Calculated properties

PBEsol gives aluminum substituting for iron in MnFeGe in Pmmn (1 out of 8) a substitution energy E_sub of 0.24 eV.
LDA predicts that Na₄H₄ClF₇ in Cm has a theoretical energy gap of 5.38 eV.